Calculated properties

the reaction Al(CH3)2Cl* → Al(CH3)Cl* + CH3* on Rh(100); r2SCAN+rVV10//rev-vdW-DF2 (remark: the same calculation in rev-vdW-DF2 missed its lab check; it probably has a faster way to split; the saddle is mainly another motion than the bond's breaking); activation energy from the adsorbed reactant: 0.03 eV; saddle-point energy with respect to the gaseous reactant: -2.69 eV
reaction Ru(tmm)(CO)3* → Ru(CH2C(CH)CH2)(CO)3* + H* on Ru(10-15) precovered with 2.4 tmm per nm², 1.69 nm² cell, tmm: trimethylenemethane; optB88-vdW//rev-vdW-DF2 (remark: the same calculation in rev-vdW-DF2 missed its lab check on clean surfaces' barriers; a ligand is bound by another atom than usual; the barrier may be far too high, as the path may not begin at the reactant's lowest pose); activation energy from the adsorbed reactant: 1.03 eV
the reaction OCHCC(O)O* → CC(O)O* + HCO* on Ir(100); RPBE//rev-vdW-DF2; activation energy from the adsorbed reactant: 0.99 eV